formula & functional & remark & bond dissociation energy D_0 [eV] \\
\hline
reaction SnCl$_2$I(g) → SnCl$_2$(g) + I(g) & ωB97M-V//ωB97X-D3(BJ) & not checked against measurements & 0.69 \\
the gas-phase dissociation SnCl2(NMe2)2 → SnCl(NMe2)2 + Cl & PBE0-D3(BJ)//ωB97X-D3(BJ) & not checked against measurements & 3.55 \\
gas-phase dissociation SiF(OMe)2 → Si(OMe)2 + F & ωB97M-V//ωB97X-D3(BJ) & not checked against measurements & 4.35 \\
reaction AsH$_2$Br(g) → AsHBr(g) + H(g) & ωB97M-V//ωB97X-D3(BJ) & not checked against measurements & 2.91 \\